Calculated properties

[r2SCAN] Y3ScGa12 (P4/mmm): Vzz(Sc) = -0.94 ×10²¹ V/m², ηQ(Sc) = 0.00, modulus of the scandium nuclear quadrupole coupling e²Qq/h = 5.01 MHz, highest ν_NQR(Sc) = 1.07 MHz
[r2SCAN] Na4U3RuN8 (R-3m): mean atoms-in-molecules (AIM) basin volume for Na = 8.6 Å^3, mean atoms-in-molecules (AIM) basin volume for U = 15.4 Å^3, mean atoms-in-molecules (AIM) basin volume for Ru = 16.4 Å^3, mean atoms-in-molecules (AIM) basin volume for N = 15.4 Å^3